DFT (r2SCAN) run on Sc8AlIn3Se4 in R-3m (remark: doubtful: the cell and its end members may not have kept one structure) finished: Sc₂InSe–Sc₂AlSe mixing energy (R3̄m endmembers as reference) = 5.260 meV atom⁻¹